Calculated properties

## tetragonal SrLa3Au4 (P4/mmm), 197Au nuclear gamma resonance (NGR) spectrum
r2SCAN results
Mössbauer quadrupole splitting of gold: 0.38 mm/s
EFG tensor eigenvalue V_zz for Au: 3.41 ×10²¹ V/m²
asymmetry parameter of the electric field gradient at Au: 0.59